Computed values

compound, symmetry, functional, median energy of the optical transitions [eV]
CaAg2SiS4, I222, r2SCAN0, 7.870
full-Heusler TiFe2Sn, -, HSE06, 3.762
pyrochlore Sc2Si2O7, Fd-3m, r²SCAN, 9.894
Al2 Ga1 In1 Mg2 O8, "Cm, No. 8", RS-DDH, 13.91
ordered Cd0.2Zn0.8O, "I-4, No. 82", HSE06, 8.854
BaIn2O4, P21/m, PBEsol, 7.748
sodium tetrathioarsenate (Na3AsS4), "Pmn2_1, No. 31", HSE06, 7.915
Al1 K1 S2, "C2/c, No. 15", MN12-SX, 7.721